[HSE06 on r²SCAN+rVV10 geometries] w-GaN:La with La at 25% of cation sites, stress-free, one quasi-random Ga36La12N48 cell (remark: this method missed its lab check): calculated band gap (counting any defect levels) = 2.36 eV
[HSE06 on r²SCAN+rVV10 geometries] w-AlN:Er with Er at 41.7% of cation sites, stress-free, one quasi-random Al28Er20N48 cell, lowest unconstrained path found for polarization reversal in 48 formula units (remark: 4f levels left out): calculated band gap (at the transition state) = 3.47 eV
[r²SCAN+rVV10] P42/nmc tetragonal HfO2 containing 6.25% scandium and 3.12% tungsten on the metal sites, stress-free, one quasi-random Hf29Sc2WO64 cell (remark: not checked against measurements): calculated band gap (counting any defect levels) = 3.20 eV
[r2SCAN] polar orthorhombic Hf0.5Zr0.5O2 (space group 29) with cation-site La at 6.25% and compensating O vacancies on 1.56% of the O sublattice, (001) film at -1% biaxial strain, one quasi-random Hf15Zr15La2O63 cell (remark: not checked against measurements): calculated band gap (counting any defect levels) = 4.02 eV
[HSE06 on r²SCAN+rVV10 geometries] AcBbA BcCaB-stacked α-In2Se3 bilayer with the fourfold-coordinated sides facing inward, under a vertical pressure of 0.5 GPa, sites lettered from the bottom, anions in capitals (remark: not checked against measurements; a layer's own planes slip at some shifts, so it may keep its form only by symmetry): calculated band gap = 1.28 eV
[HSE06] monoclinic (P21/c) ZrO2 with Y on 3.12% of the cation sites, Sc on 3.12% of the cation sites and compensating vacancies on 1.56% of the O sites, stress-free, one quasi-random Zr30YScO63 cell (remark: not checked against measurements): calculated band gap (counting any defect levels) = 5.15 eV
[LDA] antipolar orthorhombic (Pbca) Hf0.5Zr0.5O2 with Ge on 6.25% of the cation sites, clamped to the polar phase's (001) plane at +1% biaxial strain, in its own lowest orientation, one quasi-random Hf15Zr15Ge2O64 cell (remark: not checked against measurements): calculated band gap (counting any defect levels) = 3.28 eV
[HSE06 on r²SCAN+rVV10 geometries] tetragonal (P42/nmc) HfO2 with Ba on 3.12% of the cation sites and compensating vacancies on 1.56% of the O sites, clamped to the polar phase's (111) plane at 0% biaxial strain, in its own lowest orientation, one quasi-random Hf31BaO63 cell (remark: not checked against measurements; the tetragonal cell is distorted, and is tetragonal only on average): calculated band gap (counting any defect levels) = 5.96 eV
[HSE06 on r²SCAN+rVV10 geometries] w-GaN:Gd with Gd at 8.33% of cation sites, (0001) film at 0% biaxial strain, one quasi-random Ga44Gd4N48 cell, uniform polarization reversal through the layered hexagonal structure (remark: 4f levels left out): calculated band gap (at the transition state) = 3.05 eV
[r²SCAN+rVV10] polar orthorhombic HfO2 (space group 29) with cation-site Al at 6.25% and compensating O vacancies on 1.56% of the O sublattice, (001) film at +1% biaxial strain, one quasi-random Hf30Al2O63 cell (remark: not checked against measurements): calculated band gap (counting any defect levels) = 4.20 eV
[LDA] La–Y co-doped polar o-phase HfO2 (Pca2_1) with La on 6.25% and Y on 6.25% of cation sites, compensated by vacancies on 3.12% of O sites, stress-free, one quasi-random Hf28La2Y2O62 cell (remark: not checked against measurements): calculated band gap (counting any defect levels) = 3.78 eV
[optB88-vdW//rev-vdW-DF2] CdCl2-type nickel iodide (remark: open d shells are described poorly without a U; on a k-mesh that can miss the band edges): calculated band gap = 0.34 eV; vs observed: optical gap = 1.25 eV (charge-transfer gap)
[HSE06 on r²SCAN+rVV10 geometries] polar orthorhombic Hf0.5Zr0.5O2 (space group 29) with cation-site Sc at 6.25% and compensating O vacancies on 1.56% of the O sublattice, (111) film at -2% biaxial strain, one quasi-random Hf15Zr15Sc2O63 cell (remark: not checked against measurements): calculated band gap (counting any defect levels) = 5.01 eV
[LDA] Ca+Nb co-substituted GaN in the zinc blende structure (cation site fractions: Ca 4.17%, Nb 2.08%), stress-free, one quasi-random Ga45Ca2NbN48 cell (remark: the same calculation in HSE06 missed its lab check): calculated band gap (counting any defect levels) = 1.38 eV
[PBEsol] anatase TiO2 co-doped with 2 Sc substituting for Ti and 2 interstitial Li per 8 formula units, lowest arrangement found, stress-free, space group P-1 (remark: not checked against measurements; functionals give different space groups): calculated band gap = 2.15 eV
[LDA] perovskite SrTiO3 with 1 Zn_Ti and 2 Ta_Ti substitutions in 8 formula units, lowest arrangement found, stress-free, space group P1 (remark: not checked against measurements; its symmetry isn't settled): calculated band gap = 1.22 eV
[HSE06 on r²SCAN+rVV10 geometries] perovskite-type SrTiO3/SrZrO3 superlattice with (110) interfaces, 1 and 1 cation planes in turn, stress-free, space group P21 (remark: not checked against measurements): calculated band gap = 4.40 eV
[HSE06 on r²SCAN+rVV10 geometries] Hf0.5Zr0.5O2:Sn (Pca2₁, Sn on 6.25% of cation sites), stress-free, one quasi-random Hf15Zr15Sn2O64 cell, uniform polarization reversal with the polar and spacer layers swapping roles (remark: another path to the same state is lower): calculated band gap (at the transition state) = 5.91 eV
[HSE06 on r²SCAN+rVV10 geometries] HfO2 in the antipolar orthorhombic Pbca structure with a non-compensated O vacancy content of 1.56% (per O site), clamped to the polar phase's (001) plane at +2% biaxial strain, in its own lowest orientation, Hf32O63 cell (remark: not checked against measurements): calculated band gap (counting any defect levels) = 2.65 eV
[r²SCAN+rVV10] wurtzite AlN with B on 25% of the cation sites, with the dopants confined to every second basal plane, stress-free, Al36B12N48 cell (remark: the same calculation in HSE06 missed its lab check): calculated band gap (counting any defect levels) = 3.96 eV
[r2SCAN] layered hexagonal (held flat) GaN with B on 16.7% of the cation sites, clamped to the wurtzite phase's (0001) plane at 0% biaxial strain, one quasi-random Ga40B8N48 cell (remark: the same calculation in HSE06 missed its lab check): calculated band gap (counting any defect levels) = 2.33 eV
[HSE06 on r²SCAN+rVV10 geometries] (Gd, Ti)-codoped Pbcn HfO2 with 12.5% Gd and 6.25% Ti on the cation sublattice and 3.12% compensating vacancies on the O sublattice, stress-free, one quasi-random Hf26Gd4Ti2O62 cell (remark: not checked against measurements; 4f levels left out): calculated band gap (counting any defect levels) = 4.93 eV
[HSE06 on r²SCAN+rVV10 geometries] B3-type GaN with Lu at 50% cation-site occupancy, stress-free, one quasi-random Ga24Lu24N48 cell (remark: this method missed its lab check): calculated band gap (counting any defect levels) = 3.09 eV
[HSE06] wurtzite Al0.67Sc0.33N with Ga on 25% of the cation sites, stress-free, one quasi-random Al20Sc16Ga12N48 cell (remark: this method missed its lab check): calculated band gap (counting any defect levels) = 4.49 eV